DFT results

1. Al(iPr-amd)I2 adsorbed on Al/Cu-terminated θ-CuAl2(101), iPr-amd: N,N'-diisopropylacetamidinate: detailed balance with unit sticking on optB88-vdW//rev-vdW-DF2 (remark: the same calculation in rev-vdW-DF2 missed its lab check on binding energies; some starts fell apart, so it may be short-lived) log10 of the thermal desorption rate constant k_des in s⁻¹ at 200 °C 5.3, log10 of the thermal desorption rate constant k_des in s⁻¹ at 300 °C 7.8, log10 of the thermal desorption rate constant k_des in s⁻¹ at 400 °C 9.6
2. AlHF2/RuAl(110) with mixed Al/Ru termination: detailed balance with unit sticking on r²SCAN+rVV10//rev-vdW-DF2 (remark: the same calculation in rev-vdW-DF2 missed its lab check on binding energies; the slab's lower magnetic state isn't used) log10 of the thermal desorption rate constant k_des in s⁻¹ at 200 °C -15.2, log10 of the thermal desorption rate constant k_des in s⁻¹ at 300 °C -9.7, log10 of the thermal desorption rate constant k_des in s⁻¹ at 400 °C -5.8